First-principles data

crystal, space group, system, theory, remark, result, expt.
Ni4La2GeP3, No. 115, "Si_Ge, substituted fraction x = 1/4", r2SCAN, -, mean density of states in a window of roughly ±0.4 eV centred on E_F 0.518 states/eV per atom, -
ZnTiO3, Cmc21, -, LDA, -, reciprocal of the direction-averaged inverse hole effective mass 1.812 m0, -
Al3Ti2, No. 83, "Ge_Al (next to 6 Al and 6 Ti), substituted fraction x = 1/24", r2SCAN+rVV10, -, mean density of states in a window of roughly ±0.4 eV centred on E_F 0.546 states/eV per atom, -
C40 tungsten disilicide, -, "Br_Si, substituted fraction x = 1/18", LDA, doubtful: it includes the strain energy of another functional's geometry, substitutional energy 4.77 eV, -
La3PSe2, P-3m1, -, r2SCAN, -, a 4.301 Å; cell parameter along the c axis 10.59 Å, -
Sc5CSe4, No. 87, "Br_Se, substituted fraction x = 1/12", PBEsol, -, substitutional energy 1.12 eV, -
TaInO3, No. 12, -, MS1, -, average electron effective mass 0.63 m0, -
PbSnS2, Pmmn, "(100) surface, 8.2 Å film", r2SCAN, -, ionization potential 4.61 eV, -
Pd9WMg2, No. 123, -, r2SCAN, -, a 3.906 Å; cell parameter along the c axis 11.87 Å, -
Hf2CN, R3m, -, LDA, -, mean density of states in a window of roughly ±0.4 eV centred on E_F 0.340 states/eV per atom, -
2H-silver, -, "(10-11) slab, film thickness 4.4 Å", BEEF-vdW, -, theoretical bandgap energy 0.00 eV, "bulk Ag (Fm-3m): band gap 0 eV (a metal, no gap)"
Al4AgAu3Sr2, No. 21, "Cd_Al (site 3 of 3), substituted fraction x = 1/12", r2SCAN, -, a 6.328 Å; b lattice parameter 6.377 Å; cell parameter along the c axis 10.72 Å; avg. dopant–NN distance (5 neighbors) 2.806 Å; relative change in mean atomic volume 1.494 %, -
ordered Hf0.75Zr0.25S0.5Se1.5, No. 156, "Va_Se^{0} (site 6 of 6), 36-site supercell, all Δμ = 0 relative to the elemental phases", r2SCAN+D3(BJ), -, energy of formation 3.58 eV, -
Pd2GeO6, No. 12, -, r2SCAN+D3(BJ), -, average interlayer spacing 4.384 Å, -
MnFeSi2, Fm-3m, "Ga substituting for Si, 1 in 16", LDA, -, mean density of states in a window of roughly ±0.4 eV centred on E_F 0.787 states/eV per atom, -
Ga3Zn6Au3Sr2Ba, No. 42, -, r2SCAN, -, density ρ 7.851 g/cm³; mean nearest-neighbour (NN) spacing 2.734 Å; a 6.299 Å; b lattice parameter 19.00 Å; cell parameter along the c axis 10.64 Å; average distance from Ba to its 18 nearest neighbors 3.530 Å, -
SnCd3Se4, No. 121, -, PBEsol, -, average electron effective mass 0.30 m0, -
ordered Ga0.7Al0.3, No. 12, "(100) slab, film thickness 7.4 Å", r2SCAN, -, workfunction 4.25 eV, -
SnW2NbS8, No. 156, "Va_S^{0} (site 4 of 8), 36-site supercell, all Δμ = 0 relative to the elemental phases", optB88-vdW, doubtful: it includes the strain energy of another functional's geometry, energy of formation 2.82 eV, -
SnHf2, -, "thin film exposing the (001) face, ~14 Å thick, outermost Hf replaced by Ti", PBEsol, -, workfunction 3.39 eV, -
thallium oxychloride, No. 59, "freestanding sheet, 3-layer-thick film", vdW-DF3-opt2, -, CBM depth below vacuum 6.73 eV, -
CoNb2, No. 140, "(101) slab, film thickness 9.6 Å", PBEsol, -, surface formation energy 2.85 J/m2, -
Ni4Y3LaO10, No. 6, -, PBEsol, doubtful, reciprocal of the direction-averaged inverse hole effective mass 6.787 m0, -
Cr3Nb2Si, No. 194, -, mBEEF, -, mean density of states in a window of roughly ±0.4 eV centred on E_F 0.554 states/eV per atom, -